Computed values

r2SCAN+rVV10 predicts that a rearranged form of hydroxylated hexagonal La2O3(0001), with OH, after replacing 5.0 OH per nm² by Cl (1.20 nm² cell) (remark: a rebuilt layer, which a real surface needn't reach) has a Bader charge state (average net charge) of newly added Cl attached to 3 La of -0.76 e and an average Cl–La distance for added Cl with 3 bonded La neighbours of 2.995 angstrom.
r2SCAN+rVV10 gives the Ru(0001) surface carrying 7.9 adsorbed chlorine atoms per nm², with no termination before adsorption (A = 0.76 nm² per surface cell) a Bader charge state (average net charge) of newly added Cl attached to 2 Ru of -0.46 e and an average Cl–Ru distance for added Cl with 2 bonded Ru neighbours of 2.447 angstrom.
r2SCAN+rVV10 gives the reconstructed clean β-Si₃N₄(0001) surface after replacement of 5.3 N atoms per nm² with 3 F each (A = 1.50 nm² per surface cell) (remark: a rebuilt layer, which a real surface needn't reach) a Bader charge state (average net charge) of newly added F attached to 1 Si of -0.86 e and an average F–Si distance for added F with 1 bonded Si neighbours of 1.572 angstrom.
r2SCAN+rVV10 predicts that AlN(10-10), with one NH2 on each top Al and one H on each top N, after adsorbing 2.2 HF per nm² (0.93 nm² cell) has a Bader charge state (average net charge) of newly added H attached to 1 N of 0.42 e and an average H–N distance for added H with 1 bonded N neighbours of 1.027 angstrom.
r2SCAN+rVV10 predicts that hydroxylated bixbyite In2O3(111), with 3.4 bridging OH per nm², after adsorbing 1.1 HCl per nm² (1.78 nm² cell) (remark: a rebuilt layer, which a real surface needn't reach) has a Bader charge state (average net charge) of newly added Cl attached to 1 In of -0.70 e and an average Cl–In distance for added Cl with 1 bonded In neighbours of 2.528 angstrom.
r2SCAN+rVV10 gives hydroxylated monoclinic HfO2(001), with 7.6 bridging OH per nm², after replacing 0.9 OH per nm² by Br (1.05 nm² cell) a Bader charge state (average net charge) of newly added Br attached to 1 Hf of -0.71 e and an average Br–Hf distance for added Br with 1 bonded Hf neighbours of 2.804 angstrom.
r2SCAN+rVV10 predicts that monolayer MoS2, after replacing 8.6 S per nm² by F (1.40 nm² cell) (remark: a rebuilt layer, which a real surface needn't reach) has a Bader charge state (average net charge) of newly added F attached to 3 Mo of -0.75 e and an average F–Mo distance for added F with 3 bonded Mo neighbours of 2.237 angstrom.
r2SCAN+rVV10 predicts that the Cu(111) surface carrying 13.7 adsorbed nitrogen atoms per nm², with no termination before adsorption (A = 0.66 nm² per surface cell) (remark: a rebuilt layer, which a real surface needn't reach) has a mean net Bader charge on added N coordinated to 6 Cu and lying more than 0.6 Å below at least one of them of -1.32 e and an average bond distance r(N–Cu) for added N located more than 0.6 Å below the topmost of its 6 bonded Cu of 1.909 angstrom.